Computed values

CaCoN in P4_2/mmc, (001) face, terminated by a half-occupied layer of Ca, with CoN beneath, from the bulk band edges by HSE06 (remark: The ionisation energy lies outside the usual range, so it may be wrong) => E_vac − E_VBM 1.02 eV
(InxLu1−x)2O3 (x = 0.25) in Ia-3, chemically disordered alloy by HSE06 => calculated electronic band gap 4.42 eV
PtSnO4 in C2/m by r²SCAN+rVV10 => area-normalized exfoliation energy 29.5 meV/Å^2, E_exfoliation 85 meV atom⁻¹, ionisation energy I of the free-standing layer 7.71 eV
orthorhombic PdSe2 in Pbca, neutral Se vacancy, Se-rich by r²SCAN+rVV10 => E_f (unrelaxed) 2.48 eV, change in total magnetic moment 0.0 μ_B